{"compound": "SnSe with 10^18.65 sodium dopant atoms per cubic centimetre, synthesized at 300 °C with the anion share set to 1", "method": "r2SCAN", "remark": "an upper limit", "base-10 logarithm of the compensating charge per cubic centimeter": 12}